Computed values

Q: What does r2SCAN give for TaPdGe (space group P6_3mc)?
A: The ρ_calc is 12.54 g/cm^3, the ⟨dNN⟩ is 2.606 angstrom, the cell parameter a is 4.327 angstrom, the c lattice constant is 5.879 angstrom and the ⟨d⟩ from the Ta site to its 14 NNs is 2.908 angstrom.

Q: What does PBEsol give for YPO2F2 (space group P-4m2)?
A: The electronic DOS in a window of about ±0.2 eV centered on the Fermi energy is 0.141 states/eV per atom.